Simulation summary

When AlRb₂H₅ in P4/mmm is calculated with DFT-HSE06, the mean electron effective mass is 0.50 electron masses.

When SrMgNF in R3m is calculated with DFT-PBEsol, the mean electron effective mass is 0.33 electron masses.

We ran MVS on PtSr₃O₄ in I4/mmm and found that its mean electron effective mass is 0.79 electron masses.

We ran DFT (LDA) on PbSnMo₂O₈ in P2₁ (remark: doubtful) and found that its mean electron effective mass is 5.09 electron masses.

We ran WC on ScInN2 in C2/m and found that its mean electron effective mass is 0.43 electron masses.

When Zn₄Ca₂S₂TeSe₃ in C2 is calculated with DFT-r2SCAN, the mean electron effective mass is 0.19 electron masses.

We ran DFT-r2SCAN on Fr2KH3 in I4/mmm and found that its mean electron effective mass is 0.50 electron masses.

When GaAl2As3 in P31m is calculated with DFT (LDA), the mean electron effective mass is 0.09 electron masses.

When Bi3SbS4Te2 in Cm is calculated with rVV10, the mean electron effective mass is 0.31 electron masses.

We ran DFT-PBEsol on KRbSeS in P3m1 and found that its mean electron effective mass is 0.36 electron masses.

When KBeSb in P63/mmc is calculated with DFT-PBEsol, the mean electron effective mass is 0.46 electron masses.

We ran DFT-PBEsol on Ga4AlAs5 in I-4m2 and found that its mean electron effective mass is 0.04 electron masses.

When Cs₃OI in Pm3̄m is calculated with DFT-r2SCAN, the mean electron effective mass is 0.34 electron masses.

When As₄SOSe₄ in Cm is calculated with rVV10, the mean electron effective mass is 0.29 electron masses.

We ran optB88-vdW on Al₂GaYN₄ in Pmm2 and found that its mean electron effective mass is 0.56 electron masses.

When SnSi₅ in P3m1 is calculated with SCAN (remark: doubtful: the gap is so narrow that the bands may be inverted), the mean electron effective mass is 0.29 electron masses.

When ZrSrF₆ in Fm3̄m is calculated with DFT-HSE06, the mean electron effective mass is 0.68 electron masses.

When Al4Si4As3P in Cm is calculated with rev-vdW-DF2 (remark: doubtful), the mean electron effective mass is 0.37 electron masses.

We ran r2SCAN+D3(BJ)-ATM on TaNS in C2/m and found that its mean electron effective mass is 1.25 electron masses.

We ran DFT-PBEsol on Ca₂La₄SrBaO₁₀ in I422 and found that its mean electron effective mass is 0.74 electron masses.

When AlGaS2 in Cm is calculated with HSE06+D3(BJ), the mean electron effective mass is 0.74 electron masses.

When AlIn₅As₆ in Pmm2 is calculated with DFT-r2SCAN, the mean electron effective mass is 0.03 electron masses.

When Bi₄Pd₄Zr₃ in I4̄2m is calculated with HISS, the mean electron effective mass is 0.26 electron masses.

When AuRb₄I₂Cl in P2/m is calculated with r2SCAN+D3(BJ)-ATM+SOC (remark: doubtful), the mean electron effective mass is 1.01 electron masses.

We ran DFT-r2SCAN on HfAlScMgN₄ in P2/m and found that its mean electron effective mass is 0.35 electron masses.

When Pt₃KCsSe₄ in Fmm2 is calculated with DFT-r2SCAN, the mean electron effective mass is 0.75 electron masses.

We ran HSE12s on AuBO₂ in Fmmm and found that its mean electron effective mass is 0.90 electron masses.

When HgCu₂SiSTe₂Se in Cm is calculated with DFT-r2SCAN, the mean electron effective mass is 0.16 electron masses.

We ran DFT-PBEsol on Zn₄CdTe₅ in Imm2 and found that its mean electron effective mass is 0.08 electron masses.

When AgAuSrSnCl6 in R3 is calculated with DFT-r2SCAN, the mean electron effective mass is 0.77 electron masses.

When InAsO₄ in C222₁ is calculated with DFT-PBEsol (remark: doubtful: it relaxed to a cell whose proportions differ from the given one's by over 8%), the mean electron effective mass is 0.39 electron masses.

When GeSi₉ in R3m is calculated with DFT-PBEsol, the mean electron effective mass is 0.26 electron masses.